Simulation summary

When a Nb-site vacancy (V_{Nb}) in tetragonal niobium trialuminide (I4/mmm, tetragonal) (Al3Ti-type structure) is calculated with PBEsol + dilute-defect thermodynamics (remark: the same calculation in r2SCAN missed its lab check on diffusion in compounds), the Arrhenius formation energy at 300 °C at exact stoichiometry is 1.74 eV, the Arrhenius formation energy at 300 °C in Al-rich material (0.2 at.% excess Al) is 0.00 eV and the Arrhenius formation energy at 300 °C in Nb-rich material (0.2 at.% excess Nb) is 3.05 eV.
When interstitial Mo (Mo_{i}) in cubic Mo3Al (Pm-3n, cubic) (in an interstitial hole (non-split), lowest formation energy among the sites found) is calculated with r2SCAN + dilute-defect thermodynamics (remark: not checked against measurements), the Arrhenius formation energy at 300 °C at exact stoichiometry is 7.68 eV, the Arrhenius formation energy at 300 °C in Al-rich material (0.2 at.% excess Al) is 8.02 eV and the Arrhenius formation energy at 300 °C in Mo-rich material (0.2 at.% excess Mo) is 7.34 eV.
We ran PBEsol + dilute-defect thermodynamics on Al on Cu's site in Cu3Al (Pmmn) (site of multiplicity 4 and symmetry m.., with the a axis shorter than b) (remark: not checked against measurements) and found that its Arrhenius formation energy at 300 °C at exact stoichiometry is 0.38 eV, its Arrhenius formation energy at 300 °C in Al-rich material (0.2 at.% excess Al) is 0.00 eV and its Arrhenius formation energy at 300 °C in Cu-rich material (0.2 at.% excess Cu) is 0.77 eV.
We ran RPBE + dilute-defect thermodynamics on interstitial Al (Al_{i}) in tetragonal Re2Al (I4/mmm, tetragonal) (Al-Re dumbbell centred on the Re sublattice, lowest-energy variant found) (remark: not checked against measurements) and found that its Arrhenius formation energy at 300 °C at exact stoichiometry is 7.25 eV, its Arrhenius formation energy at 300 °C in Al-rich material (0.2 at.% excess Al) is 6.37 eV and its Arrhenius formation energy at 300 °C in Re-rich material (0.2 at.% excess Re) is 8.13 eV.